First-principles data

Q: What does optB86b-vdW give for substitutional W on the Y site (W_{Y}) (17-fold site) in Si3 Y1 (I4/mmm, no. 139) (1 of 8 replaced) (remark: doubtful: it includes the strain energy of another functional's geometry)?
A: The substitutional energy is 3.90 eV.

Q: What does MACE-MPA-0 (machine-learned potential) give for O substituting for N (next to 2 Al, 1 In, 1 Sc and 2 Y) in YScAlInN4 (Cm) (1 in 16)?
A: The substitutional energy is -3.24 eV.

Task: estimate the PBEsol result for Al substituting for Hg in HgWO4 (C2/c) (1 in 4).
Answer: substitutional energy -3.98 eV

Q: What does HSE06 give for substitutional Au on the Si site (Au_{Si}) (site 2 of 2) in α-silicon nitride (1 of 12 replaced) (remark: doubtful: it includes the strain energy of another functional's geometry)?
A: The substitutional energy is 10.86 eV.